formula & case & method & remark & result \\
\hline
gaseous [GaI3]2 & name: gallium triiodide dimer & binary-encounter-Bethe (BEB) theory on Hartree-Fock orbitals with an ωB97M-V threshold & this method missed its lab check & maximum total electron-impact ionization cross section 34.2 Å² \\
gaseous Si(nPr)Cl3 & name: trichloro(propyl)silane & binary-encounter-Bethe (BEB) theory on Hartree-Fock orbitals with an ωB97M-V threshold & this method missed its lab check & maximum total electron-impact ionization cross section 19.1 Å² \\
gaseous ZnCl(iPr-amd) & name: chloro(N,N'-diisopropylacetamidinato)zinc & binary-encounter-Bethe (BEB) theory on Hartree-Fock orbitals with an ωB97M-V threshold & this method missed its lab check & maximum total electron-impact ionization cross section 29.0 Å² \\
gaseous AuF & name: gold monofluoride & binary-encounter-Bethe (BEB) theory on G0W0 levels//ωB97X-D3(BJ) & not checked against measurements & maximum total electron-impact ionization cross section 7.93 Å²; incident electron energy at maximum ionization cross section 88 eV \\
gaseous Sn(SH) & name: (sulfanyl)tin & binary-encounter-Bethe (BEB) theory on Hartree-Fock orbitals with an ωB97M-V threshold & this method missed its lab check & maximum total electron-impact ionization cross section 9.21 Å² \\
gaseous TiF4(NHMe2) & name: (dimethylamine)tetrafluorotitanium & binary-encounter-Bethe (BEB) theory on G0W0 levels//ωB97X-D3(BJ) & not checked against measurements & maximum total electron-impact ionization cross section 15.9 Å²; incident electron energy at maximum ionization cross section 99 eV \\
gaseous ZnCl(OtBu) & name: (tert-butoxo)chlorozinc & binary-encounter-Bethe (BEB) theory on Hartree-Fock orbitals with an ωB97M-V threshold & this method missed its lab check & maximum total electron-impact ionization cross section 17.2 Å² \\
gaseous MoH2Cl & name: chlorodihydridomolybdenum & binary-encounter-Bethe (BEB) theory on G0W0 levels//ωB97X-D3(BJ) & not checked against measurements & maximum total electron-impact ionization cross section 10.3 Å²; incident electron energy at maximum ionization cross section 66 eV \\
gaseous GeMe3(CF3) & name: trimethyl(trifluoromethyl)germane & binary-encounter-Bethe (BEB) theory on Hartree-Fock orbitals with an ωB97M-V threshold & this method missed its lab check; its ionization threshold is unsure & maximum total electron-impact ionization cross section 15.4 Å² \\
gaseous SiMe3(NEt2) & name: (diethylamino)trimethylsilane & binary-encounter-Bethe (BEB) theory on Hartree-Fock orbitals with an ωB97M-V threshold & this method missed its lab check & maximum total electron-impact ionization cross section 24.8 Å² \\
gaseous GaCl2(NMe2) & name: dichloro(dimethylamido)gallium & binary-encounter-Bethe (BEB) theory on G0W0 levels//ωB97X-D3(BJ) & this method missed its lab check & maximum total electron-impact ionization cross section 17.4 Å² \\
gaseous Co(O2CH) & name: (formato)cobalt & binary-encounter-Bethe (BEB) theory on G0W0 levels//ωB97X-D3(BJ) & not checked against measurements & maximum total electron-impact ionization cross section 10.1 Å²; incident electron energy at maximum ionization cross section 98 eV \\
gaseous Hf(MeCp)(NMe2)2 & name: bis(dimethylamido)(methylcyclopentadienyl)hafnium & binary-encounter-Bethe (BEB) theory on G0W0 levels//ωB97X-D3(BJ) & not checked against measurements & maximum total electron-impact ionization cross section 39.0 Å²; incident electron energy at maximum ionization cross section 70 eV \\
gaseous [GaBr3]2 & name: gallium tribromide dimer & binary-encounter-Bethe (BEB) theory on Hartree-Fock orbitals with an ωB97M-V threshold & this method missed its lab check & maximum total electron-impact ionization cross section 26.4 Å² \\
gaseous SiCpH & name: (cyclopentadienyl)hydridosilicon & binary-encounter-Bethe (BEB) theory on G0W0 levels//ωB97X-D3(BJ) & this method missed its lab check & maximum total electron-impact ionization cross section 16.4 Å² \\
gaseous C2HF3 & name: trifluoroethylene & binary-encounter-Bethe (BEB) theory on G0W0 levels//ωB97X-D3(BJ) & this method missed its lab check & maximum total electron-impact ionization cross section 7.13 Å² \\
gaseous AlMe(OSiH3) & name: methyl(siloxo)aluminium & binary-encounter-Bethe (BEB) theory on Hartree-Fock orbitals with an ωB97M-V threshold & this method missed its lab check & maximum total electron-impact ionization cross section 11.4 Å² \\
gaseous BF3(py) & name: trifluoro(pyridine)boron & binary-encounter-Bethe (BEB) theory on G0W0 levels//ωB97X-D3(BJ) & this method missed its lab check & maximum total electron-impact ionization cross section 16.9 Å² \\
gaseous GeHMe3 & name: trimethylgermane & binary-encounter-Bethe (BEB) theory on Hartree-Fock orbitals with an ωB97M-V threshold & this method missed its lab check & maximum total electron-impact ionization cross section 12.9 Å² \\
gaseous PtCl2(PMe3) & name: dichloro(trimethylphosphine)platinum & binary-encounter-Bethe (BEB) theory on Hartree-Fock orbitals with an ωB97M-V threshold & not checked against measurements & maximum total electron-impact ionization cross section 23.6 Å²; incident electron energy at maximum ionization cross section 74 eV \\
gaseous PMe2(NHtBu) & name: (tert-butylamino)dimethylphosphine & binary-encounter-Bethe (BEB) theory on G0W0 levels//ωB97X-D3(BJ) & this method missed its lab check & maximum total electron-impact ionization cross section 24.9 Å² \\
gaseous Hmmp & name: 1-methoxy-2-methyl-2-propanol & binary-encounter-Bethe (BEB) theory on G0W0 levels//ωB97X-D3(BJ) & this method missed its lab check & maximum total electron-impact ionization cross section 17.8 Å² \\
gaseous Sn(dmamp) & name: (1-dimethylamino-2-methyl-2-propoxo)tin & binary-encounter-Bethe (BEB) theory on Hartree-Fock orbitals with an ωB97M-V threshold & this method missed its lab check & maximum total electron-impact ionization cross section 23.2 Å² \\
gaseous LaCl3(NHMe2) & name: trichloro(dimethylamine)lanthanum & binary-encounter-Bethe (BEB) theory on G0W0 levels//ωB97X-D3(BJ) & not checked against measurements & maximum total electron-impact ionization cross section 24.4 Å²; incident electron energy at maximum ionization cross section 69 eV \\
gaseous PdCp(OH) & name: (cyclopentadienyl)(hydroxo)palladium & binary-encounter-Bethe (BEB) theory on G0W0 levels//ωB97X-D3(BJ) & not checked against measurements; a ground state's spin is unsure & maximum total electron-impact ionization cross section 20.6 Å²; incident electron energy at maximum ionization cross section 78 eV \\
gaseous V(NtBu)I3 & name: (tert-butylimido)triiodovanadium & binary-encounter-Bethe (BEB) theory on G0W0 levels//ωB97X-D3(BJ) & not checked against measurements & maximum total electron-impact ionization cross section 33.5 Å²; incident electron energy at maximum ionization cross section 63 eV \\
gaseous CoCp(SMe2) & name: (cyclopentadienyl)(dimethyl sulfide)cobalt & binary-encounter-Bethe (BEB) theory on Hartree-Fock orbitals with an ωB97M-V threshold & not checked against measurements & maximum total electron-impact ionization cross section 23.7 Å²; incident electron energy at maximum ionization cross section 79 eV \\
gaseous GeHMeCl2 & name: dichloro(methyl)germane & binary-encounter-Bethe (BEB) theory on G0W0 levels//ωB97X-D3(BJ) & this method missed its lab check & maximum total electron-impact ionization cross section 13.6 Å² \\
gaseous GaBr3(OMe2) & name: tribromo(dimethyl ether)gallium & binary-encounter-Bethe (BEB) theory on Hartree-Fock orbitals with an ωB97M-V threshold & this method missed its lab check & maximum total electron-impact ionization cross section 20.8 Å² \\
gaseous CrOCl & name: chlorooxochromium & binary-encounter-Bethe (BEB) theory on G0W0 levels//ωB97X-D3(BJ) & not checked against measurements & maximum total electron-impact ionization cross section 8.36 Å²; incident electron energy at maximum ionization cross section 86 eV \\
gaseous BF3(SMe2) & name: (dimethyl sulfide)trifluoroboron & binary-encounter-Bethe (BEB) theory on G0W0 levels//ωB97X-D3(BJ) & this method missed its lab check & maximum total electron-impact ionization cross section 14.1 Å² \\
gaseous ZnHCl & name: chlorohydridozinc & binary-encounter-Bethe (BEB) theory on G0W0 levels//ωB97X-D3(BJ) & this method missed its lab check & maximum total electron-impact ionization cross section 6.83 Å² \\